Calculated properties

Ca₂BiGaO₆ (calcium bismuth gallium oxide) (P2₁/c) by DFT-r2SCAN -> phonon contribution to the Helmholtz free energy (T = 50 K) 59 meV per atom, phonon contribution to the Helmholtz free energy (T = 100 K) 58 meV per atom, phonon contribution to the Helmholtz free energy (T = 200 K) 48 meV per atom, phonon contribution to the Helmholtz free energy (T = 298 K) 31 meV per atom, phonon contribution to the Helmholtz free energy (T = 600 K) -61 meV per atom, phonon contribution to the Helmholtz free energy (T = 1000 K) -238 meV per atom
CaAl₂O₄ (calcium aluminum oxide) (P2₁/m) by DFT-r2SCAN -> phonon contribution to the Helmholtz free energy (T = 50 K) 83 meV per atom, phonon contribution to the Helmholtz free energy (T = 100 K) 82 meV per atom, phonon contribution to the Helmholtz free energy (T = 200 K) 78 meV per atom, phonon contribution to the Helmholtz free energy (T = 298 K) 68 meV per atom, phonon contribution to the Helmholtz free energy (T = 600 K) 4 meV per atom, phonon contribution to the Helmholtz free energy (T = 1000 K) -134 meV per atom
CrZr₃S₈ (chromium zirconium sulfide) (R-3m) by r²SCAN+rVV10 -> phonon contribution to the Helmholtz free energy (T = 50 K) 39 meV per atom, phonon contribution to the Helmholtz free energy (T = 100 K) 36 meV per atom, phonon contribution to the Helmholtz free energy (T = 200 K) 21 meV per atom, phonon contribution to the Helmholtz free energy (T = 298 K) -4 meV per atom, phonon contribution to the Helmholtz free energy (T = 600 K) -123 meV per atom, phonon contribution to the Helmholtz free energy (T = 1000 K) -340 meV per atom
Ba₆ZrS₈ (barium zirconium sulfide) (Fm-3m) by r²SCAN+rVV10 -> phonon contribution to the Helmholtz free energy (T = 50 K) 27 meV per atom, phonon contribution to the Helmholtz free energy (T = 100 K) 22 meV per atom, phonon contribution to the Helmholtz free energy (T = 200 K) 1 meV per atom, phonon contribution to the Helmholtz free energy (T = 298 K) -32 meV per atom, phonon contribution to the Helmholtz free energy (T = 600 K) -177 meV per atom, phonon contribution to the Helmholtz free energy (T = 1000 K) -427 meV per atom